DFT results

amorphous HfO2 with a surface OH density of 6.7 nm⁻² / r²SCAN ΔSCF on r²SCAN+rVV10 geometries (remark: its lab check passed, but had no case like this; one small patch, and a learned potential made the glass; its calibration, in a metal, may not carry over) / core-level Hf 4f7/2 binding energy (interior line, about 6 Å deep, from the vacuum level, calibrated to one measured line) 20.53 eV